PbTiO4 in #29 by HSE06 -> computed minimum direct band gap 2.49 eV, computed E_gap with SO coupling 2.51 eV
LiBeSb in #129 by HSE06 -> computed minimum direct band gap 1.24 eV, computed E_gap with SO coupling 0.87 eV
GaSe (gallium selenide) in #190 by HSE06 -> computed minimum direct band gap 2.07 eV, computed E_gap with SO coupling 2.04 eV [measured: GaSe (phase not stated): smallest direct gap = 2.11 eV (77 K, at zone centre, electroreflectance), band gap = 2.0 eV]
Sc2WO6 in P42/mnm by HSE06 -> computed minimum direct band gap 3.95 eV, computed E_gap with SO coupling 3.86 eV
Na2SeS4 in C2/c by HSE06+D3 -> computed minimum direct band gap 2.15 eV, D_calc 2.78 g/cm^3
CaSc2O4 (calcium scandate) in #63 by r²SCAN -> computed minimum direct band gap 3.49 eV
BeAl2SiN4 in #82 by HSE06 -> computed minimum direct band gap 4.69 eV
PoO2 (polonium dioxide) in #61 by HSE06 -> computed minimum direct band gap 3.51 eV